First-principles data

crystal & space group & expt. & theory & remark & formation energy [eV per atom] \\
\hline
MnPSe & Pmn21 & - & r2SCAN+rVV10 & - & -0.35 \\
RhNiCuAl3 & Amm2 & - & MACE-MPA-0 (machine-learned potential) & - & -0.51 \\
NaPd2 & Fd-3m & - & optB88-vdW & - & -0.16 \\
Ta3Nb2 & R-3m & - & SCAN & doubtful: it includes the strain energy of another functional's geometry & 0.00 \\
Pt2CuAl5 & Pm & - & r2SCAN meta-GGA & - & -0.55 \\
InGeAlTe3 & P3m1 & - & LAK & doubtful: it relaxed to a cell whose proportions differ from the given one's by over 8% & -0.18 \\
Zn4S2SeTe & P4mm & - & r2SCAN meta-GGA & - & -0.53 \\
NiAu3In8 & Pm-3m & - & rSCAN & doubtful: it includes the strain energy of another functional's geometry & -0.26 \\
Ba2Au3Pb & Pmm2 & - & PET-MAD-S 1.6 (machine-learned potential) & - & -0.74 \\
Sn3GeS8 & P1 & - & DFT (PBEsol) & - & -0.32 \\
Lu2TaNbSe8 & C2 & - & PET-OMAD-S (machine-learned potential) & - & -0.97 \\
Na2InScSeS3 & Pm & - & MACE-MPA-0 (machine-learned potential) & - & -1.26 \\
Hf2V2N3 & Imm2 & - & MACE-MPA-0 (machine-learned potential) & - & -1.22 \\
YAlP2 & P3m1 & - & MACE-MPA-0 (machine-learned potential) & - & -0.72 \\
Nb3MoCN2 & Immm & - & MACE-MPA-0 (machine-learned potential) & - & -0.68 \\
ZrNbV2N4 & Pmm2 & - & AM05 & doubtful: it includes the strain energy of another functional's geometry & -1.51 \\
Al3InSe4 & Pm-3m & - & AM05 & - & -0.35 \\
GeSe (germanium monoselenide) & Cmcm & GeSe (Pnma): formation enthalpy -50.3 kJ/mol (298.15 K, fluorine combustion calorimetry) & rev-vdW-DF2 & - & -0.17 \\
NaAuPbTe2 & P2/c & - & SCAN & doubtful: it includes the strain energy of another functional's geometry & -0.53 \\
HfPdSi & C2/m & - & DFT-LDA & doubtful: it includes the strain energy of another functional's geometry & -0.93 \\
NbCo2Cu & Fm-3m & - & DFT (PBEsol) & - & -0.09 \\
AgPdIn2Bi2 & F222 & - & HSE06 hybrid DFT & - & -0.16 \\
YScIn2N4 & I-4m2 & - & TPSS & doubtful: it includes the strain energy of another functional's geometry & -0.81 \\
LaAlSe2 & Pmn21 & - & DFT (PBEsol) & - & -1.36 \\